## TlInSe2(110) with a SnSe2(0001) overlayer
r2SCAN+rVV10 with HSE06 band edges results
valence band step from TlInSe2 to SnSe2: -1.09 eV
conduction band step from TlInSe2 to SnSe2: -0.771 eV

## NbB2(10-11)/YVO4(110)
r2SCAN+rVV10 results
shortest interatomic distance across the interface: 1.48 Å
interface dipole potential step ΔV: -0.315 eV

## AlB2-type YSi2(10-10)/Ta2Ni(101)
r2SCAN+rVV10 results
work per unit area to separate the interface into two free surfaces: 4.21 J m⁻²
shortest interatomic distance across the interface: 2.20 Å
interfacial contact potential: 0.152 eV

## YB2(10-11)/SrBiO3(010)
r2SCAN+rVV10 results
remark: this method failed a lab check: work of separation
work per unit area to separate the interface into two free surfaces: 4.02 J m⁻²

## Be/AlP(110) contact
r²SCAN results
specific interface energy γi: 1.85 J m⁻²

## R-3m BaSiF6(10-10) on C2/c BiVO4(010)
r2SCAN+rVV10 with HSE06 band edges results
valence band step from BiVO4 to BaSiF6: -2.80 eV
conduction band step from BiVO4 to BaSiF6: 4.38 eV

## F-43m GaP(110) on P63/mmc LaSeF(10-10)
r2SCAN+rVV10 with HSE06 band edges results
valence band step from LaSeF to GaP: 0.796 eV
conduction band step from LaSeF to GaP: 0.560 eV

## Tl/InGaAs2(001) contact
r2SCAN with HSE06 band edges results
remark: this method failed a lab check: a barrier's change between two contacts on one III–V crystal; this method failed a lab check: a barrier's change between two nitrides or other such compounds on Si or Ge
ΦBn: -0.0330 eV
ΦBp: 0.552 eV